Computed values

cubic scandium trialuminide (space group Pm-3m), free-standing (111) slab, 0.94 nm thick,, 4 atomic layers thick, [10-1] transport direction, T = 300 K
functional: PBEsol on rescaled r2SCAN geometries
remark: not checked against measurements
ratio to the bulk's conductivity (at the same constant relaxation time): 0.372